HSEsol run on gamma-trisilicon tetranitride, neutral N monovacancy, 28-atom host supercell (remark: doubtful) finished: net spin magnetic moment per cell = 0.028 Bohr magnetons, max. atomic spin moment ms = 0.001 Bohr magnetons
PBEsol run on Cd2SSe (P3m1), Al substituting for Cd (site 3 of 6), 1 in 18 (remark: doubtful) finished: net spin magnetic moment per cell = 0.251 Bohr magnetons, max. atomic spin moment ms = 0.014 Bohr magnetons
r2SCAN run on In5AlN6 (P3m1), neutral In vacancy (site 2 of 5), 36-atom cell finished: net spin magnetic moment per cell = 2.999 Bohr magnetons
PBE run on marcasite-type OsP2 (Pnnm), neutral Os-on-P antisite, 24-atom cell finished: net spin magnetic moment per cell = 0.999 Bohr magnetons, max. atomic spin moment ms = 0.580 Bohr magnetons
LDA run on tetragonal BaClBr (P4/nmm), neutral Br self-interstitial, 24-atom host supercell (remark: doubtful) finished: net spin magnetic moment per cell = 0.333 Bohr magnetons, max. atomic spin moment ms = 0.128 Bohr magnetons
PBE run on tetragonal Ag2CdO4 (I41/amd), neutral Ag monovacancy, 28-atom host supercell (remark: doubtful) finished: net spin magnetic moment per cell = 2.999 Bohr magnetons
SCAN run on rhombohedral Li5NCl2 (R-3m), N-site Si, 1 out of 4 (remark: doubtful: the moment doesn't fit the electron count, so bands are partly filled on this k-mesh) finished: net spin magnetic moment per cell = 0.778 Bohr magnetons, max. atomic spin moment ms = 0.166 Bohr magnetons
PBEsol+U run on Hg2Zn4Se5Te (P3m1), Tl substituting for Hg (next to 4 Se), 25% Tl (remark: doubtful: the moment doesn't fit the electron count, so bands are partly filled on this k-mesh) finished: net spin magnetic moment per cell = 0.662 Bohr magnetons, max. atomic spin moment ms = 0.138 Bohr magnetons
r2SCAN run on monoclinic GaAl3P2As2 (Pm), Ga-site Si, 1 out of 4 (remark: doubtful) finished: net spin magnetic moment per cell = 0.165 Bohr magnetons, max. atomic spin moment ms = 0.026 Bohr magnetons
HSE06 run on wurtzite magnesium telluride (P63mc), neutral Li interstitial, 36-atom host supercell (remark: doubtful) finished: net spin magnetic moment per cell = 1 Bohr magnetons
mBJ run on rhombohedral Mg4ZnO5 (R-3m), neutral Zn monovacancy, 40-atom host supercell finished: net spin magnetic moment per cell = 2 Bohr magnetons, max. atomic spin moment ms = 0.268 Bohr magnetons
PBE+D2 run on monoclinic Ge3Si3N8 (C2), neutral Ge monovacancy (site 2 of 2), 28-atom host supercell finished: net spin magnetic moment per cell = 4 Bohr magnetons, max. atomic spin moment ms = 0.450 Bohr magnetons